Calculated properties

B11 TiAu (P4/nmm), (110) surface / GGA-PBEsol / surface energy: 1.69 J/m2
GaGeNb (1 1 3) surface (Fdd2) / r2SCAN+rVV10 / surface energy: 2.00 J/m2